Calculated properties

| formula | system | functional | remark | transition level above valence band of orthorhombic Hf0.5Zr0.5O2 (+1/0) [eV] |
|---|---|---|---|---|
| an O vacancy near the interface of orthorhombic Hf0.5Zr0.5O2(100) on amorphous SiO2 | 4.6 Å into the amorphous SiO2 from interface 2, at a site bonded to 2 Si | r²SCAN | one site in one model; a metastable level in HSE06; the same calculation in HSE06 missed its lab check | 0.01 |